First-principles data

Calculations on the reaction WH2Cp2(g) + 20 O3(g) → W(s) + 10 CO2(g) + 6 H2(g) + 20 O2(g) with optB88-vdW//rev-vdW-DF2 (remark: this method missed its lab check, putting depositions too far uphill) yield a ΔE_el for the reaction of -68.40 eV, a ΔG_rxn (200 °C, each gas at 1 bar) of -78.70 eV, a ΔG_rxn (300 °C, each gas at 1 bar) of -80.74 eV and a ΔG_rxn (400 °C, each gas at 1 bar) of -82.75 eV.
With RPBE//rev-vdW-DF2, we obtain for the reaction 4 HfCpCl3(g) + 1/2 H2(g) + 2 SiH4(g) → HfSi2(s) + 3 HfCl4(g) + 17/2 C2H2(g) + 3 CH4(g) (remark: this method missed its lab check, putting depositions too far uphill) a ΔE_el for the reaction of 15.30 eV, a ΔG_rxn (200 °C, each gas at 1 bar) of 8.84 eV, a ΔG_rxn (300 °C, each gas at 1 bar) of 7.55 eV and a ΔG_rxn (400 °C, each gas at 1 bar) of 6.26 eV.
With r²SCAN+rVV10//rev-vdW-DF2, we obtain for the reaction 3/4 ZrSi2(s) + SiHCl3(g) → 5/2 Si(s) + 3/4 ZrCl4(g) + 1/2 H2(g) (remark: this method missed its lab check, putting depositions too far uphill) a ΔE_el for the reaction of -0.46 eV, a ΔG_rxn (200 °C, each gas at 1 bar) of -0.63 eV, a ΔG_rxn (300 °C, each gas at 1 bar) of -0.66 eV and a ΔG_rxn (400 °C, each gas at 1 bar) of -0.69 eV.
With optB88-vdW//rev-vdW-DF2, we obtain for the reaction Ir(acac)3(g) + 9 H2O(g) → Ir(s) + 15 CO(g) + 39/2 H2(g) (acac: acetylacetonate) (remark: this method missed its lab check, putting depositions too far uphill) a ΔE_el for the reaction of 22.80 eV, a ΔG_rxn (200 °C, each gas at 1 bar) of 2.11 eV, a ΔG_rxn (300 °C, each gas at 1 bar) of -1.23 eV and a ΔG_rxn (400 °C, each gas at 1 bar) of -4.61 eV.
Calculations on the reaction Sc(acac)3(g) + SiCl4(g) → ScSi(s) + 9/2 C2H2(g) + 6 CO(g) + 4 H2(g) + 4 HCl(g) (acac: acetylacetonate) with rev-vdW-DF2 (remark: this method missed its lab check, putting depositions too far uphill) yield a ΔE_el for the reaction of 27.92 eV, a ΔG_rxn (200 °C, each gas at 1 bar) of 14.12 eV, a ΔG_rxn (300 °C, each gas at 1 bar) of 11.68 eV and a ΔG_rxn (400 °C, each gas at 1 bar) of 9.24 eV.
Calculations on the reaction TiCpCl3(g) + 17 AlH(CH3)2(g) → TiAl(s) + 13 Al(CH3)3(g) + 3 AlCl(g) + 7/2 H2(g) with rev-vdW-DF2 (remark: this method missed its lab check, putting depositions too far uphill) yield a ΔE_el for the reaction of -5.12 eV, a ΔG_rxn (200 °C, each gas at 1 bar) of -4.48 eV, a ΔG_rxn (300 °C, each gas at 1 bar) of -4.55 eV and a ΔG_rxn (400 °C, each gas at 1 bar) of -4.60 eV.
With optB88-vdW//rev-vdW-DF2, we obtain for the reaction Ti(C6H6)2(g) + 2 SiHCl3(g) + 4 H2(g) → TiSi2(s) + 4/3 C6H6(g) + 2 C2H4(g) + 6 HCl(g) (remark: this method missed its lab check, putting depositions too far uphill) a ΔE_el for the reaction of 3.79 eV, a ΔG_rxn (200 °C, each gas at 1 bar) of 2.17 eV, a ΔG_rxn (300 °C, each gas at 1 bar) of 1.78 eV and a ΔG_rxn (400 °C, each gas at 1 bar) of 1.40 eV.
Calculations on the reaction 2 Ni(acac)2(g) + 7/2 [Al(N(CH3)2)3]2(g) + 13/2 H2(g) → Ni2Al3(s) + 4 Al(N(CH3)2)2(acac)(g) + 13 HN(CH3)2(g) (acac: acetylacetonate) with optB88-vdW//rev-vdW-DF2 (remark: this method missed its lab check, putting depositions too far uphill) yield a ΔE_el for the reaction of -0.35 eV, a ΔG_rxn (200 °C, each gas at 1 bar) of -5.16 eV, a ΔG_rxn (300 °C, each gas at 1 bar) of -6.33 eV and a ΔG_rxn (400 °C, each gas at 1 bar) of -7.46 eV.